First-principles data

With r2SCAN+rVV10, we obtain for a surface Si atom (bonded to 3 Si, and to Hf of the adsorbate; 0.3 Å above the adsorbate-free surface's top heavy atom) beside reacted HfCl4 (split into Cl3Hf (on Si) and Cl (on Si)) on bare Si(111), with adatoms and rest atoms (2×2) (coverage 0.65 per nm²) (remark: the real surface's full reconstruction is left out; other products may be lower) a shortest bond length Si-Si of 2.45 Å, a longest bond length Si-Si of 2.58 Å and a bond length Si-Hf (to the adsorbate) of 2.72 Å.
With rev-vdW-DF2//r2SCAN+rVV10, we obtain for the reaction Ru(tmm)(CO)3 → Ru(tmm)(CO)2* + CO* (Ru(tmm)(CO)3 = tricarbonyl(trimethylenemethane)ruthenium) at a full inhibitor layer of butylamine (bound by BuNH2 → C4H10N* + ½ H2; 6.1 per nm²), less one molecule per cell, on bare Cu(111) (1.48 nm² cell) (remark: not checked against measurements; an unconfirmed saddle) a transition-state energy (relative to the separated reactants) of 2.68 eV, an activation barrier (from the adsorbed state) of 3.11 eV and a shift of the transition-state energy by the inhibitor (inhibited less uninhibited surface, each at its best site) of 2.74 eV.
Calculations on a C atom (in CH3; bonded to 3 H, and to Si of the surface) of reacted InMe3 (split into C2H6In (on Ge and O) and CH3 (on Si)) on Si₀.₅Ge₀.₅(100) with Si–OH and Ge–H on every dimer, alternating sides along the dimer row (coverage = 0.82/nm2) with HSE06 ΔSCF on r2SCAN+rVV10 geometries (remark: not checked against measurements; one random arrangement of the alloy; other products may be lower) yield a core-level C 1s binding-energy shift (relative to C bonded to 3 H and In in gaseous InMe3) of -1.01 eV.
Calculations on an ordered monolayer of the thiol C11H22S (R-SH → RS* + ½ H2, R = undec-10-enyl) on clean Mo(110) (4.09 × 10¹⁴ molecules/cm², 2 per cell) with r2SCAN+rVV10 on rev-vdW-DF2 geometries (remark: not checked against measurements) yield a reaction energy per molecule (from the uncoated surface and the gas, negative if favourable) of -3.53 eV and a work function of the uncoated surface of 4.77 eV.
With r2SCAN ΔSCF, we obtain for Ge replacing Y in bixbyite yttrium oxide (charge +1, on the Y site with 6 O at 2.25 to 2.33 Å, atom: O with 1 Ge at 1.82 Å and 3 Y at 2.50 to 2.55 Å, 1.8 Å from the defect) (remark: such values missed their lab check) a core-level O 1s binding-energy shift (relative to the perfect crystal) of 1.22 eV, an initial-state part of the O 1s shift (relative to the perfect crystal) of 1.26 eV and a final-state (screening) part of the O 1s shift (relative to the perfect crystal) of -0.04 eV.
With LAK on r2SCAN geometries, we obtain for an O atom (bonded to 1 In and 2 Ga; 2.42 Å from the defect) at an O vacancy (charge +2; the missing O was bonded to 2 In and 1 Zn; nearest metals Zn at 2.1 Å, In at 2.2 Å, In at 2.4 Å, Ga at 3.1 Å and Ga at 3.4 Å) in amorphous InGaZnO₄ (remark: such values missed their lab check; a learned potential made the glass) a quadrupole coupling C_Q of ¹⁷O of 4.69 MHz.
Calculations on the reaction HfCl4 → HfCl3* + Cl* on wurtzite CoO(0001) with 5.7 bridging OH per nm² (a model of cobalt's native oxide) (1.40 nm² cell) with r2SCAN+rVV10 (remark: this method missed its lab check on barriers; includes a rearrangement of the surface) yield an activation barrier (from the adsorbed state) of 0.29 eV.
Calculations on an O atom (bonded to 2 Zr at 2.10 to 2.33 Å and 2 Hf at 2.15 to 2.20 Å; 4.1 Å into the orthorhombic Hf0.5Zr0.5O2 from the electrode's outer plane that the polarization points towards) in a stack of orthorhombic Hf0.5Zr0.5O2 between W(001) electrodes with 6.0 more O per nm² with LAK ΔSCF on r2SCAN geometries (remark: atoms' shifts narrowly missed their lab check; one small model of the interface; the stack has a lower, rebuilt form; the shift's zero is unsure by a few tenths of an eV) yield a core-level O 1s binding-energy shift (relative to the mean line 3 to 5.5 Å from the metal in the orthorhombic Hf0.5Zr0.5O2) of 0.34 eV.
Calculations on sulfur on an oxygen site at an I1-type (0001) stacking fault in zinc oxide (P6₃mc) (charge state 0) with DFT-r2SCAN (remark: not checked against measurements) yield a segregation energy (on the site nearest the fault plane, negative if bound) of -0.048 eV, a segregation energy (on the lowest site near the fault, negative if bound) of -0.049 eV and a change in the fault energy per 1% of sites (estimated for a dilute random solution) of -0.6 mJ/m².
With ωB97X-D3(BJ), we obtain for gaseous GeH(OMe) (name: hydrido(methoxo)germanium) a Hirshfeld charge on the Ge atom of 0.30 e, a Hirshfeld charge on the lone H on the central Ge of -0.12 e and a Hirshfeld charge on the methoxo ligand of -0.19 e.
With PBEsol + defect scattering theory, we obtain for a B substitutional in niobium (Im3̄m) a residual resistivity in the dilute limit of 5.48 μΩ cm per at.%.
Calculations on CH₃C adlayer on Si-terminated CoSi₂(111) (A = 1.12 nm²) with rev-vdW-DF2 (remark: not checked against measurements; lies above a mixture of thinner and denser layers in rev-vdW-DF2) yield a mean formation energy per adsorbate (1.8 per nm², against CH4(g) and H2(g)) of 2.44 eV.